Computed values

| formula | symmetry | case | method | remark | solute–vacancy binding energy (positive = attractive) [eV] |
|---|---|---|---|---|---|
| Ru-Al compound Ru2Al3 | No. 139 | vacancy-mediated migration of Mn, substitutional on the Ru site, paired with V_Ru | optB86b-vdW on r²SCAN geometries | not checked against measurements | 0.05 |
| Pd2Si | P-62m | Al migration by the vacancy mechanism, on Pd's site, paired with a vacancy of Pd | r²SCAN | not checked against measurements | 0.10 |
| RuAl | Pm-3m | Cr migration by the vacancy mechanism, on Al's site, paired with a vacancy of Al | r²SCAN | not checked against measurements; the vacancy wasn't relaxed in its final electronic state; in the lowest pair an atom of Ru has filled the Al vacancy and left its own site empty | 0.05 |
| tantalum mononitride | No. 187 | vacancy-mediated migration of Ge, substitutional on the N site, paired with V_N | PBEsol on r²SCAN geometries | not checked against measurements; may not be converged with the cell's size | 0.49 |
| Ti3SiC2 | P63/mmc | Sb migration by the vacancy mechanism, on Si's site, paired with a vacancy of Si | r²SCAN | not checked against measurements | 0.09 |
| trinickel silicide | No. 221 | vacancy-mediated migration of Au, substitutional on the Ni site, paired with V_Ni | r²SCAN | not checked against measurements | 0.41 |
| ZrC | Fm-3m | Ta migration by the vacancy mechanism, on Zr's site, paired with a vacancy of Zr | r²SCAN | not checked against measurements | 0.18 |
| tantalum heminitride | No. 162 | vacancy-mediated migration of La, substitutional on the Ta site, paired with V_Ta | PBEsol on r²SCAN geometries | not checked against measurements | 1.04 |
| ScAl | Pm-3m | V migration by the vacancy mechanism, on Al's site, paired with a vacancy of Al | PBEsol on r²SCAN geometries | not checked against measurements | -0.09 |
| ZrN | Fm-3m | Hf migration by the vacancy mechanism, on Zr's site, paired with a vacancy of Zr | RPBE on r²SCAN geometries | not checked against measurements | 0.05 |
| Ti2CN | No. 141 | vacancy-mediated migration of Cd, alloy with ordered site occupancy, diffusing atom at a Ti lattice site, forming a pair with a missing Ti atom | optB86b-vdW on r²SCAN geometries | not checked against measurements | 0.03 |
| IrSi | Pnma | Mg migration by the vacancy mechanism, on Si's site, paired with a vacancy of Si, axes b < a < c | RPBE on r²SCAN geometries | not checked against measurements | 0.32 |